First-principles data

According to a mean-field microkinetic model on optB88-vdW//rev-vdW-DF2 (worse than guessing on published processes), the Ir(MeCp)(COD)/N2O process for thermal ALD of Ir on Ir(111) (doses: 10 Pa for 2 s then 100 Pa for 10 s, with 5 s purges, cod: 1,5-cyclooctadiene) (remark: this model missed its lab check; the model has no sink for the precursor's carbon, so any that stays limits growth; self-limited growth, with solid C favoured) has a net Ir GPC at 300 °C of 0.58 atoms/nm².